Calculations on a (10-10)-oriented surface of Co3PtNi3 [No. 176] (film thickness 11.5 Å) with EAM (force field) yield an E_surf of 2.24 J/m2. Calculations on a (110)-oriented surface of MgLa3Y2 [No. 123] (film thickness 10.3 Å) with BLYP (remark: doubtful: it includes the strain energy of another functional's geometry) yield an E_surf of 0.70 J/m2. With HSE06, we obtain for a (100)-oriented surface of Ti6RhCu [No. 139] (film thickness 10.6 Å) (remark: doubtful: it includes the strain energy of another functional's geometry) an E_surf of 1.97 J/m2. With PET-OMat-S (machine-learned potential), we obtain for a (10-10)-oriented surface of MoNiAs [No. 189] (film thickness 15.5 Å) an E_surf of 1.55 J/m2. With r2SCAN, we obtain for a (100)-oriented surface of YCu4Zn2 [No. 139] (film thickness 15.9 Å) an E_surf of 1.54 J/m2. With HISS, we obtain for a (110)-oriented surface of PdPt3Ge2 [No. 26] (film thickness 9.9 Å) (remark: doubtful: it includes the strain energy of another functional's geometry) an E_surf of 1.40 J/m2. With vdW-DF-C09, we obtain for a (001)-oriented surface of SrMg2Pt [No. 63] (film thickness 4.1 Å) (remark: doubtful: it includes the strain energy of another functional's geometry) an E_surf of 1.03 J/m2. Calculations on a (100)-oriented surface of Rb2NaMnF6 [No. 139] (film thickness 11.7 Å) with r2SCAN yield an E_surf of 0.46 J/m2. Calculations on a (100)-oriented surface of BaCaPt [No. 129] (film thickness 7.1 Å) with optPBE-vdW (remark: doubtful: it includes the strain energy of another functional's geometry) yield an E_surf of 0.54 J/m2. With HSEsol, we obtain for the (110) surface of Mg2AuAg [Fm-3m] (6.9 Å film) (remark: doubtful: it includes the strain energy of another functional's geometry) an E_surf of 1.00 J/m2. Calculations on the (101) surface of Rh3Si [I4/mcm] (10.8 Å film) with r2SCAN yield an E_surf of 2.08 J/m2. Calculations on the (101) surface of Hf4CoP [P4/mcc] (8.1 Å film) with PBEsol yield an E_surf of 2.08 J/m2. With r2SCAN, we obtain for a (111)-oriented surface of Mg6Bi2N [No. 225] (film thickness 5.2 Å) an E_surf of 0.60 J/m2. With r2SCAN, we obtain for the (101) surface of Zr4CoGa [P4/mcc] (6.2 Å film) an E_surf of 1.76 J/m2. Calculations on a (110)-oriented surface of TaPt [No. 123] (film thickness 5.9 Å) with r2SCAN yield an E_surf of 2.67 J/m2. With LDA, we obtain for the (110) surface of Ti5Ru3 [P4/mmm] (4.3 Å film) (remark: doubtful: it includes the strain energy of another functional's geometry) an E_surf of 2.61 J/m2.